DFT results

1. rhombohedral yttrium oxide fluoride, lanthanum on the yttrium site: HSE06 (remark: this charge state isn't settled) nearest-neighbor La-F distance (charge state +3) 2.30 Å, displacement of La from the lattice site in charge state +3 0.47 Å, nearest-neighbor La-O distance (charge state +2) 2.33 Å, displacement of La from the lattice site in charge state +2 0.38 Å, nearest-neighbor La-O distance (charge state -1) 2.36 Å, displacement of La from the lattice site in charge state -1 0.06 Å